With PW91, we obtain for a neutral Ga-on-Al antisite (site 2 of 2) in InGaAl2O6 (R3, No. 146) (relative to the pure elements, supercell of 40 atoms) (remark: doubtful: it includes the strain energy of another functional's geometry) a formation enthalpy of 2.99 eV.